Simulation summary

r2SCAN ΔSCF on r2SCAN+rVV10 geometries predicts that a C atom (in a molecule with no bond to the surface; bonded to 2 C; one of 2 alike) of intact adsorbed 3-hexyne on OH-terminated α-cristobalite SiO$_2$(101) bearing 4.9 single Si–OH groups per square nanometer (θ = 0.61 nm⁻²) (remark: not checked against measurements) has a core-level C 1s binding-energy shift (relative to C bonded to 2 C in gaseous hexyne) of 0.13 eV, an initial-state part of the C 1s shift (relative to C bonded to 2 C in gaseous hexyne) of 0.84 eV and a final-state (screening) part of the C 1s shift (relative to C bonded to 2 C in gaseous hexyne) of -0.71 eV.

PBEsol ΔSCF on r2SCAN+rVV10 geometries predicts that a C atom (in C10H14IrO4; bonded to O and 2 C; C-O 1.25 Å, C-C 1.42 to 1.51 Å; one of 2 alike) of the adsorbed product of the step O-H* + Ir(acac)3 → O-Ir(acac)2* + Hacac on hydroxylated alpha-phase Al$_2$O$_3$ (0001) with 15.3 × 10¹⁴ bridging OH groups per cm² (θ = 0.73 nm⁻²) (remark: not checked against measurements; the product may have lower forms) has a core-level C 1s binding-energy shift (relative to C bonded to O and 2 C in gaseous Ir(acac)3) of -1.11 eV.

PBEsol ΔSCF on r2SCAN+rVV10 geometries predicts that a C atom (bonded to 2 F and C, and to O of the surface) of intact adsorbed hexafluorobutadiene on (2×2)-O/Ru(0001) (0.25 ML, hcp hollow) (θ = 0.99 nm⁻²) (remark: not checked against measurements; at best metastable, as a reacted form is lower; a bond of the surface opens) has a core-level C 1s binding-energy shift (relative to C bonded to 2 F and C in gaseous C4F6, after adding the adsorbate-free surface's work function) of -0.85 eV.

PBEsol ΔSCF on r2SCAN+rVV10 geometries gives a C atom (bonded to 3 H and In, and to Hf of the surface) of intact adsorbed InMe3 on bare monoclinic HfO2(-111) (coverage 0.76 per nm²) (remark: not checked against measurements) a core-level C 1s binding-energy shift (relative to C bonded to 3 H and In in gaseous InMe3) of -0.79 eV.

RPBE ΔSCF on r2SCAN+rVV10 geometries predicts that a C atom (bonded to H and 2 C; one of 2 alike) of intact adsorbed (benzene)(1,3-cyclohexadiene)ruthenium on O(2×1)/Mo(110) with threefold-hollow adsorption at θ_O = 0.5 (θ = 0.89 nm⁻²) (remark: not checked against measurements; partly dissociated, with a bond stretched by over 18%; at best metastable, as a reacted form is lower) has a core-level C 1s binding-energy shift (relative to C bonded to H, 2 C and Ru in gaseous Ru(C6H6)(chd), 1.41, 1.42 and 2.21 Å from its heavy neighbours, after adding the adsorbate-free surface's work function) of -1.58 eV.

HSE06 ΔSCF on r2SCAN+rVV10 geometries predicts that a C atom (bonded to 3 C) of intact adsorbed Pt(MeCp)Me3 on adsorbate-free Si(100) with buckled Si-Si dimers in a p(2×2) arrangement (θ = 0.85 nm⁻²) (remark: not checked against measurements; partly dissociated, with a bond stretched by over 18%; at best metastable, as a reacted form is lower; less sure, as electrons probably drifted into a level that the hole pulls down) has a core-level C 1s binding-energy shift (relative to C bonded to 3 C and Pt in gaseous Pt(MeCp)Me3) of -1.06 eV.